{"formula": "amorphous InGaZnO4", "case": "O atom (bonded to 3 In and 1 Zn; 2.65 Å from the defect) at an O vacancy holding one H (charge +1; as H on metal; the missing O was bonded to 3 In and 1 Ga; nearest metals In at 2.1 Å, In at 2.2 Å, Ga at 2.3 Å, In at 2.3 Å and Ga at 3.3 Å)", "xc": "r²SCAN", "remark": "not checked against measurements; a learned potential made the glass; without the cell's charged background, about 0.2 eV higher per unit of positive charge; with the core hole its sign may differ", "O 1s BE shift (initial state only) vs. mean O BE of the defect-free film [eV]": -0.25, "initial-state contribution to the O 1s binding energy shift, referenced to the same atom with no defect present [eV]": 0.26}
{"formula": "a-In–Ga–Zn–O with cation ratio In:Ga:Zn = 4:2:3", "case": "O atom (bonded to 2 In and 2 Zn; 3.61 Å from the defect) at interstitial H (charge -1; as H on metal; nearest metals Zn at 1.6 Å, In at 2.1 Å, In at 2.9 Å, In at 3.0 Å and In at 3.1 Å)", "xc": "r²SCAN", "remark": "not checked against measurements; a learned potential made the glass; usually not the lowest form at this charge; without the cell's charged background, about 0.2 eV higher per unit of positive charge; with the core hole its sign may differ", "O 1s BE shift (initial state only) vs. mean O BE of the defect-free film [eV]": -0.07, "initial-state contribution to the O 1s binding energy shift, referenced to the same atom with no defect present [eV]": 0.04}
{"formula": "amorphous gallium zinc oxide with an atomic Ga:Zn ratio of 1:2", "case": "O atom (bonded to 2 Ga and 1 Zn; 3.35 Å from the defect) at interstitial H (charge -1; as H on metal; nearest metals Zn at 1.6 Å, Zn at 1.8 Å, Zn at 2.8 Å, Zn at 3.2 Å and Ga at 3.3 Å)", "xc": "r²SCAN", "remark": "not checked against measurements; a learned potential made the glass; usually not the lowest form at this charge; includes a lasting rearrangement of the glass; without the cell's charged background, about 0.2 eV higher per unit of positive charge; with the core hole its sign may differ", "O 1s BE shift (initial state only) vs. mean O BE of the defect-free film [eV]": -0.26, "initial-state contribution to the O 1s binding energy shift, referenced to the same atom with no defect present [eV]": 0.00}
{"formula": "amorphous In-Ga-Zn oxide (In:Ga:Zn = 1:1:2)", "case": "O atom (neighbours Ga at 1.82 Å (which has 4 O), Ga at 1.86 Å (4 O), Zn at 2.03 Å (4 O)), defect-free, quenched sample 5", "xc": "r²SCAN", "remark": "not checked against measurements; a learned potential made the glass", "O 1s BE shift (initial state only) vs. mean O BE of the defect-free film [eV]": 0.53}
{"formula": "amorphous In-Ga-Zn oxide (In:Ga:Zn = 1:4:1)", "case": "O atom (bonded to 1 Ga and 2 Zn; 3.67 Å from the defect) at interstitial H (charge +1; as a hydroxyl; nearest metals Ga at 2.5 Å, In at 2.7 Å, Ga at 2.8 Å, In at 3.1 Å and Ga at 3.2 Å)", "xc": "r²SCAN", "remark": "not checked against measurements; a learned potential made the glass; without the cell's charged background, about 0.2 eV higher per unit of positive charge; with the core hole its sign may differ", "O 1s BE shift (initial state only) vs. mean O BE of the defect-free film [eV]": 0.07, "initial-state contribution to the O 1s binding energy shift, referenced to the same atom with no defect present [eV]": 0.20}
{"formula": "a-In–Ga–Zn–O with cation ratio In:Ga:Zn = 1:3:6", "case": "O atom (bonded to 2 In and 2 Zn; 2.89 Å from the defect) at an O vacancy (charge 0; the missing O was bonded to 1 In and 2 Zn; nearest metals Zn at 1.6 Å, Zn at 1.7 Å, In at 1.9 Å, Zn at 3.0 Å and Zn at 3.0 Å)", "xc": "r²SCAN", "remark": "not checked against measurements; a learned potential made the glass; with the core hole its sign may differ", "O 1s BE shift (initial state only) vs. mean O BE of the defect-free film [eV]": -0.12, "initial-state contribution to the O 1s binding energy shift, referenced to the same atom with no defect present [eV]": -0.01}
{"formula": "a-In–Ga–Zn–O with cation ratio In:Ga:Zn = 2:1:1", "case": "O atom (neighbours Zn at 1.93 Å (which has 4 O), In at 2.09 Å (4 O), In at 2.29 Å (5 O), Zn at 2.42 Å (5 O); 2.71 Å from the defect) at an O vacancy (charge +2; the missing O was bonded to 2 In and 1 Ga; nearest metals In at 2.2 Å, Ga at 2.7 Å, Zn at 2.7 Å, In at 2.7 Å and Zn at 3.0 Å)", "xc": "r²SCAN", "remark": "not checked against measurements; a learned potential made the glass; without the cell's charged background, about 0.2 eV higher per unit of positive charge; with the core hole its sign may differ", "O 1s BE shift (initial state only) vs. mean O BE of the defect-free film [eV]": 0.53, "initial-state contribution to the O 1s binding energy shift, referenced to the same atom with no defect present [eV]": 0.69}
{"formula": "amorphous gallium zinc oxide with an atomic Ga:Zn ratio of 1:1", "case": "O atom (bonded to 2 Ga and 1 Zn; 2.68 Å from the defect) at interstitial H (charge +1; as a hydroxyl; nearest metals Zn at 2.4 Å, Zn at 2.4 Å, Zn at 2.5 Å, Ga at 2.6 Å and Ga at 2.7 Å)", "xc": "r²SCAN", "remark": "not checked against measurements; a learned potential made the glass; includes a lasting rearrangement of the glass; without the cell's charged background, about 0.2 eV higher per unit of positive charge; with the core hole its sign may differ", "O 1s BE shift (initial state only) vs. mean O BE of the defect-free film [eV]": 0.01, "initial-state contribution to the O 1s binding energy shift, referenced to the same atom with no defect present [eV]": 0.22}
{"formula": "amorphous indium zinc oxide with an atomic In:Zn ratio of 1:1", "case": "O atom (neighbours Zn at 1.92 Å (which has 4 O), In at 2.15 Å (6 O), In at 2.18 Å (6 O), In at 2.26 Å (6 O)), pristine, quenched model 4", "xc": "r²SCAN", "remark": "not checked against measurements; a learned potential made the glass", "O 1s BE shift (initial state only) vs. mean O BE of the defect-free film [eV]": -0.45}
{"formula": "In2O3 in the amorphous state", "case": "O atom (bonded to 4 In; 3.45 Å from the defect) at interstitial H (charge -1; as a hydroxyl; nearest metals In at 2.7 Å, In at 2.9 Å, In at 2.9 Å, In at 3.0 Å and In at 3.2 Å)", "xc": "r²SCAN", "remark": "not checked against measurements; a learned potential made the glass; the structure isn't a minimum in HSE06; it may ionize in a larger cell; metals trap two of the electrons, and in HSE06 such forms are almost never as stable as charge +1; includes a lasting rearrangement of the glass; without the cell's charged background, about 0.2 eV higher per unit of positive charge; with the core hole its sign may differ", "O 1s BE shift (initial state only) vs. mean O BE of the defect-free film [eV]": -0.10, "initial-state contribution to the O 1s binding energy shift, referenced to the same atom with no defect present [eV]": -0.22}
{"formula": "amorphous In-Ga-Zn oxide (In:Ga:Zn = 2:1:3)", "case": "O atom (bonded to 2 In and 2 Zn; 2.43 Å from the defect) at interstitial H (charge +1; as a hydroxyl; nearest metals Zn at 2.5 Å, In at 2.7 Å, In at 2.7 Å, In at 2.7 Å and Zn at 2.9 Å)", "xc": "r²SCAN", "remark": "not checked against measurements; a learned potential made the glass; includes a lasting rearrangement of the glass; without the cell's charged background, about 0.2 eV higher per unit of positive charge; with the core hole its sign may differ", "O 1s BE shift (initial state only) vs. mean O BE of the defect-free film [eV]": -0.41, "initial-state contribution to the O 1s binding energy shift, referenced to the same atom with no defect present [eV]": 0.04}
{"formula": "a-In–Ga–Zn–O with cation ratio In:Ga:Zn = 1:2:1", "case": "O atom (bonded to 2 In and 1 Ga; 3.60 Å from the defect) at interstitial H (charge -1; as a hydroxyl; nearest metals In at 2.6 Å, Ga at 2.6 Å, In at 2.6 Å, Ga at 2.9 Å and Ga at 3.3 Å)", "xc": "r²SCAN", "remark": "not checked against measurements; a learned potential made the glass; metals trap two of the electrons, and in HSE06 such forms are almost never as stable as charge +1; includes a lasting rearrangement of the glass; without the cell's charged background, about 0.2 eV higher per unit of positive charge; with the core hole its sign may differ", "O 1s BE shift (initial state only) vs. mean O BE of the defect-free film [eV]": -0.49, "initial-state contribution to the O 1s binding energy shift, referenced to the same atom with no defect present [eV]": 0.16}
{"formula": "amorphous indium gallium oxide with an atomic In:Ga ratio of 1:5", "case": "O atom (bonded to 3 Ga; 2.58 Å from the defect) at an O vacancy holding one H (charge -1; as H on metal; the missing O was bonded to 3 Ga; nearest metals Ga at 1.8 Å, Ga at 1.9 Å, Ga at 2.2 Å, Ga at 3.3 Å and Ga at 3.9 Å)", "xc": "r²SCAN", "remark": "not checked against measurements; a learned potential made the glass; metals trap two of the electrons, and in HSE06 such forms are almost never as stable as charge +1; without the cell's charged background, about 0.2 eV higher per unit of positive charge; with the core hole its sign may differ", "O 1s BE shift (initial state only) vs. mean O BE of the defect-free film [eV]": 0.90, "initial-state contribution to the O 1s binding energy shift, referenced to the same atom with no defect present [eV]": 0.14}
{"formula": "a-In–Ga–Zn–O with cation ratio In:Ga:Zn = 1:1:4", "case": "O atom (bonded to 2 Ga and 2 Zn; 2.72 Å from the defect) at an O vacancy holding one H (charge +1; as H on metal; the missing O was bonded to 2 Ga and 1 Zn; nearest metals Zn at 1.9 Å, Ga at 1.9 Å, Ga at 1.9 Å, Ga at 3.2 Å and Ga at 3.4 Å)", "xc": "r²SCAN", "remark": "not checked against measurements; a learned potential made the glass; without the cell's charged background, about 0.2 eV higher per unit of positive charge; with the core hole its sign may differ", "O 1s BE shift (initial state only) vs. mean O BE of the defect-free film [eV]": 0.65, "initial-state contribution to the O 1s binding energy shift, referenced to the same atom with no defect present [eV]": 0.20}
{"formula": "a-In–Ga–Zn–O with cation ratio In:Ga:Zn = 3:1:2", "case": "O atom (bonded to 1 In, 1 Ga and 1 Zn; 3.79 Å from the defect) at an O vacancy holding one H (charge +1; as H on metal; the missing O was bonded to 1 In and 3 Zn; nearest metals Zn at 2.0 Å, In at 2.1 Å, Zn at 2.4 Å, Zn at 2.5 Å and Zn at 3.4 Å)", "xc": "r²SCAN", "remark": "not checked against measurements; a learned potential made the glass; without the cell's charged background, about 0.2 eV higher per unit of positive charge; with the core hole its sign may differ", "O 1s BE shift (initial state only) vs. mean O BE of the defect-free film [eV]": -0.47, "initial-state contribution to the O 1s binding energy shift, referenced to the same atom with no defect present [eV]": 0.01}
{"formula": "Ga2O3 in the amorphous state", "case": "O atom (bonded to 3 Ga; to 4 Ga without the defect; 3.32 Å from the defect) at interstitial H (charge +1; as a hydroxyl; nearest metals Ga at 2.5 Å, Ga at 2.6 Å, Ga at 2.9 Å, Ga at 3.0 Å and Ga at 3.3 Å)", "xc": "r²SCAN", "remark": "not checked against measurements; a learned potential made the glass; without the cell's charged background, about 0.2 eV higher per unit of positive charge; with the core hole its sign may differ", "O 1s BE shift (initial state only) vs. mean O BE of the defect-free film [eV]": -0.16, "initial-state contribution to the O 1s binding energy shift, referenced to the same atom with no defect present [eV]": -0.05}